First-principles data

tetragonal RbMgCuTe2 (rubidium magnesium copper telluride) [I-4m2, #119]
functional: DFT (LDA)
mean electron mass: 0.15 electron masses